Computed values

HSE06+D3 gives As4 Br1 C12 F31 N12 [No. 1] a calculated minimum direct energy gap of 4.84 eV.